B2 Co2 Mn1 (space group #65), spin polarisation off / r²SCAN / density 7.78 g/cm³ / cohesive energy 4.92 eV/atom / states at Fermi level 0.811 per eV per atom
Fe2 Si2 U1 (space group #139) / r²SCAN / density 8.63 g/cm³ / energy above competing phases -50 meV/atom / cohesive energy 5.25 eV/atom / states at Fermi level 0.48 per eV per atom
Eu1 La1 O3 (space group #156) / r²SCAN / density 7.31 g/cm³ / energy above competing phases 30 meV/atom / cohesive energy 6.31 eV/atom
Ag3 I1 Te1 (space group #146) / r²SCAN / density 7.10 g/cm³ / energy above competing phases 20 meV/atom / cohesive energy 2.59 eV/atom
Cl3 O1 W1 (space group #86) / r²SCAN+rVV10 / density 4.69 g/cm³ / energy above competing phases -15 meV/atom / cohesive energy 4.52 eV/atom
Ag1 Cu1 Gd1 I5 (space group #4) / r²SCAN / density 5.41 g/cm³ / energy above competing phases 37 meV/atom / cohesive energy 3.04 eV/atom
rhombohedral double perovskite La$_{2}$NiMnO$_{6}$ / r²SCAN / density 7.01 g/cm³ / energy above competing phases -45 meV/atom / cohesive energy 6.12 eV/atom
Sr2PtN2 (space group I4/mmm) / r²SCAN / density 6.94 g/cm³ / energy above competing phases 5 meV/atom / cohesive energy 4.53 eV/atom
Cl2 Mo1 O2 (space group #12) / GGA-PBE / density 2.70 g/cm³ / cohesive energy 4.59 eV/atom [observed: Cl2 Mo1 O2 (phase not stated): density 3.31 g/cm³ (290 K)]
Ca3GaP3 (space group Pnma) / r²SCAN+rVV10 / density 2.99 g/cm³ / energy above competing phases -25 meV/atom / cohesive energy 4.11 eV/atom
Pr2Cr2Si4C (space group Cmmm), no spin / GGA-PBE / density 5.75 g/cm³ / states at Fermi level 0.90 per eV per atom
Al1 Cr2 Mg1 O6 (space group #146) / GGA-PBE / density 4.36 g/cm³ / energy above competing phases 58 meV/atom / cohesive energy 5.52 eV/atom